{"compound": "Ti3PbO", "space_group": "Pm-3m", "method": "GGA-PBEsol", "lowest Γ-point phonon frequency excluding acoustic modes (imaginary reported as negative) [1/cm]": 107.7}
{"compound": "Ta3Hf2W3", "space_group": "Immm", "method": "HSE06 hybrid DFT", "enthalpy of formation [eV per atom]": 0.08}
{"compound": "Sr2IrPtSi2", "space_group": "P-4m2", "system": "+3.6% shear deformation between [100] and [001]", "method": "GGA-PBEsol", "N(E) within ~0.2 eV of EF [states/eV per atom]": 0.326, "total energy per atom referenced to zero strain [meV atom⁻¹]": 2.910, "σ_shear [GPa]": 1.112}
{"compound": "Ag3AuCd2O8", "space_group": "P-1", "system": "biaxial ε∥ = -1.2%, (010) plane", "method": "r2SCAN meta-GGA", "total energy per atom referenced to zero strain [meV atom⁻¹]": 2.314, "average in-plane normal stress (+ tensile, − compressive) [GPa]": -2.300}
{"compound": "LaYBiO2", "space_group": "P4/mmm", "method": "MACE-MPA-0 (machine-learned potential)", "mean atomic volume [Å3/atom]": 22.0}
{"compound": "La2Rh4GaAl3", "space_group": "P-4m2", "method": "r2SCAN meta-GGA", "enthalpy of formation [eV per atom]": -0.93}
{"compound": "MoGeO4", "space_group": "Pmmm", "method": "CHGNet 0.3.0 (machine-learned potential)", "mean atomic volume [Å3/atom]": 11.1}
{"compound": "Ba2Cu2Cd2Te5", "space_group": "P-1", "method": "GGA-PBEsol", "lattice parameter a [angstrom]": 4.564, "b [angstrom]": 8.041, "unit cell dimension c [angstrom]": 10.24, "crystal density [g/cm³]": 6.317, "average nearest-neighbor distance [angstrom]": 2.811}
{"compound": "Fe6Ga2Al", "space_group": "C2/m", "method": "HSE06 hybrid DFT", "remark": "doubtful: it includes the strain energy of another functional's geometry", "enthalpy of formation [eV per atom]": -0.12}
{"compound": "NaCu2VS4", "space_group": "P-42m", "system": "uniaxial [110] strain of +2.4%, laterally clamped", "method": "r2SCAN meta-GGA", "me* [m0]": 2.86}
{"compound": "C5H13Cl3N2Cd", "space_group": "P2_1", "method": "rVV10", "mean atomic volume [Å3/atom]": 11.3}
{"compound": "Co3Pt4Cu", "space_group": "P4/mmm", "method": "HSE06 hybrid DFT", "calculated band gap Eg [eV]": 0.00}
{"compound": "NaHSe", "space_group": "C2/m", "method": "RPA@r2SCAN", "remark": "doubtful: it includes the strain energy of another functional's geometry", "energy relative to the P4/nmm phase [meV atom⁻¹]": 42.00}
{"compound": "VWSi2C4", "space_group": "P3m1", "method": "RPA@r2SCAN", "enthalpy of formation [eV per atom]": 0.10}
{"compound": "Cs3Ag2I", "space_group": "P4/mmm", "system": "under uniaxial strain of -1.5% in the [100] direction", "method": "HSE06 hybrid DFT", "calculated Eg (direct) [eV]": 1.267, "total energy per atom referenced to zero strain [meV atom⁻¹]": 0.524, "stress along the uniaxial loading direction (positive for tension) [GPa]": -0.219}
{"compound": "TaRu", "space_group": "Cmcm", "method": "OFR2", "enthalpy of formation [eV per atom]": -0.22}
{"compound": "VTe3", "space_group": "P2_1/m", "method": "MS-PBEl", "N(E) within ~0.2 eV of EF [states/eV per atom]": 0.494, "spin polarization around the Fermi energy [%]": 22.50, "highest spin magnetic moment among all atomic sites [Bohr magnetons]": 1.126}
{"compound": "Cu3AsS4", "space_group": "P-43m", "system": "-2.4% (001) biaxial strain, out-of-plane dimension fixed", "method": "HSE06 hybrid DFT", "calculated band gap Eg [eV]": 0.00, "experimental value": "unstrained Cu3AsS4 (phase not stated): band gap 1.24 eV (298 K)"}
{"compound": "Ir7Ni", "space_group": "Fm-3m", "method": "GGA-PBEsol", "lattice parameter a [angstrom]": 7.607, "crystal density [g/cm³]": 21.19, "average nearest-neighbor distance [angstrom]": 2.690, "shortest Ni–X distance (X in the first shell) [angstrom]": 2.690, "maximum distance from Ni to its first-shell neighbors [angstrom]": 2.690}
{"compound": "C14H12N2O4", "space_group": "P-1", "system": "at 3 gigapascals", "method": "sX-LDA", "remark": "doubtful", "me* [m0]": 3.23}
{"compound": "RbCdInCl6", "space_group": "P312", "method": "HSE06 hybrid DFT", "calculated Eg (direct) [eV]": 5.115}
{"compound": "C26H12Br4FeO2S12", "space_group": "C2/c", "system": "+2% biaxial strain in the (001) plane, other dimensions held", "method": "DFT-LDA", "net magnetic moment μ [Bohr magnetons per atom]": 0.09}
{"compound": "SnPtSe4", "space_group": "C2/m", "method": "PET-MAD-S 1.6 (machine-learned potential)", "remark": "doubtful: it includes the strain energy of another functional's geometry", "enthalpy of formation [eV per atom]": -0.43}
{"compound": "RbAg2PS4", "space_group": "I-42m", "system": "keeping the KAg2PS4 lattice", "method": "GGA-PBEsol", "average nearest-neighbor distance [angstrom]": 2.311, "Rb-site bond length averaged over the 8 nearest neighbours [angstrom]": 3.276}